Simulation summary

Calculations on AuNi7 in Fm-3m, No. 225 with HSE yield a total magnetic moment per atom of 0.9 μB per atom. Calculations on Zr2VAl3 in R-3m, No. 166 (uniaxial strain ε = -1.2% along [0001]) with HSE12s yield a total magnetic moment per atom of 0.3 μB per atom. With OFR2, we obtain for MnSiO3 in R-3, No. 148 a total magnetic moment per atom of 0.0 μB per atom. Calculations on Re3MoSe2Te6 in P3m1, No. 156 with rVV10 yield a total magnetic moment per atom of 0.1 μB per atom. Calculations on Ag2FeSnS4 in Fmm2, No. 42 with optB86b-vdW yield a total magnetic moment per atom of 0.0 μB per atom. With PBEsol+SOC, we obtain for La4Ti2MgZnN2 in I4/mmm, No. 139 a total magnetic moment per atom of 0.2 μB per atom. Calculations on Sr2Li2CoO2S2 in I4/mmm with LDA yield a total magnetic moment per atom of 0.2 μB per atom. With r²SCAN, we obtain for Mg2V2IBr7 in Cm, No. 8 (remark: not the ground state) a total magnetic moment per atom of 0.5 μB per atom. Calculations on Y2Co4SiGeAs2 in Amm2, No. 38 with GGA-PBEsol yield a total magnetic moment per atom of 0.2 μB per atom. Calculations on YMnNiGe2 in F222 with GGA-PBEsol yield a total magnetic moment per atom of 0.6 μB per atom. With optB86b-vdW+SOC, we obtain for Sr2MoH2 in Fmmm a total magnetic moment per atom of 0.8 μB per atom. Calculations on CoPdNi4 in P3m1, No. 156 (uniaxial strain ε = +1.2% along [11-20]) with HISS (remark: doubtful: the cell isn't fully relaxed) yield a total magnetic moment per atom of 1.0 μB per atom. With MS2, we obtain for Fe5Pb in P-3m1 a total magnetic moment per atom of 2.1 μB per atom. Calculations on LuGdO4 in Cm, No. 8 with PBEsol+SOC yield a total magnetic moment per atom of 1.2 μB per atom. Calculations on Sr2Fe3O5 in Cmmm with GGA-PBEsol yield a total magnetic moment per atom of 0.9 μB per atom. Calculations on ErSF in P4/nmm, No. 129 with WC (remark: not the ground state) yield a total magnetic moment per atom of 1.0 μB per atom. Calculations on rutile VO2 (at the lattice parameters of CrO2) with SOGGA yield a total magnetic moment per atom of 0.3 μB per atom. With PBEsol+SOC, we obtain for Ba2RuZnO6 in Fm-3m, No. 225 (uniaxial strain ε = -2% along [111]) (remark: not the ground state) a total magnetic moment per atom of 0.2 μB per atom. Calculations on VFeIrNi in P-1 with r²SCAN (remark: doubtful) yield a total magnetic moment per atom of 0.4 μB per atom. With LDA, we obtain for RuAg4 in R-3m a total magnetic moment per atom of 0.0 μB per atom. With HISS, we obtain for O3-CoO2 a total magnetic moment per atom of 0.3 μB per atom. With r²SCAN, we obtain for MnCuGa in P63/mmc, No. 194 a total magnetic moment per atom of 1.2 μB per atom. Calculations on CoIrNi2Cu8 in I4/mmm with LDA yield a total magnetic moment per atom of 0.2 μB per atom. Calculations on NiCoS2 in P-4m2 (+1% uniaxial strain along [100]) with mBEEF yield a total magnetic moment per atom of 0.1 μB per atom. Calculations on CoNi2Ga in P4/mmm, No. 123 with WC yield a total magnetic moment per atom of 0.5 μB per atom. With LDA, we obtain for CeCo2P2 in I4/mmm, No. 139 a total magnetic moment per atom of 0.2 μB per atom. Calculations on TiHfZn4 in F-43m with r²SCAN yield a total magnetic moment per atom of 0.4 μB per atom. With PBEsol+SOC, we obtain for Co5As in Cmmm a total magnetic moment per atom of 1.0 μB per atom. With PBEsol+SOC, we obtain for TiVBr6 in P-31m (on the lattice of HfVBr6) a total magnetic moment per atom of 0.0 μB per atom. Calculations on SrLaNi2N2 in P-4m2, No. 115 with r2SCAN+SOC yield a total magnetic moment per atom of 0.2 μB per atom. Calculations on MnNb2O6 in C2/m, No. 12 with LDA yield a total magnetic moment per atom of 0.6 μB per atom. With GGA-PBEsol, we obtain for WFe2Ni in P4/mmm, No. 123 (pressurized to 5 GPa) a total magnetic moment per atom of 0.0 μB per atom.